Computed values

Calculations on tetragonal Al2LaPt5 [I4/mmm, No. 139] with r2SCAN yield a mean density of states in a window of roughly ±0.2 eV centred on EF of 0.270 states/eV per atom. With r2SCAN+rVV10, we obtain for TiCoAl [I4mm] a calculated band-gap energy of 0.00 eV. With r2SCAN, we obtain for tetragonal GdGe2PtZn [I-4m2, No. 119] (constrained to the MgGdPtGe2 lattice) a mean density of states in a window of roughly ±0.2 eV centred on EF of 0.214 states/eV per atom, a spin polarization near the Fermi level of -15.33 % and a highest spin moment of any atom of 7.127 μB. With PET-OMat-S (machine-learned potential), we obtain for Al2CO [P-4m2] a bulk modulus K of 150 GPa. With r2SCAN, we obtain for tetragonal CaMn2Sn2 [I4/mmm, No. 139] a mean density of states in a window of roughly ±0.2 eV centred on EF of 0.325 states/eV per atom and a highest spin moment of any atom of 3.979 μB. Calculations on monoclinic As2B3GaSb2 [Cm, No. 8] (-2% uniaxial strain parallel to [010]) with r2SCAN (remark: doubtful: differences from other cells or methods may come from unequal k-meshes, smearings or other settings; without LO-TO splitting) yield a highest Γ-point phonon frequency of 620 1/cm. With PBEsol+D3(BJ), we obtain for Na4BrF3 [Pm-3m] a formation enthalpy of -2.32 eV atom⁻¹. With PBEsol, we obtain for BaCaBiH [P-6m2] a volume of 28.3 Å³ per atom.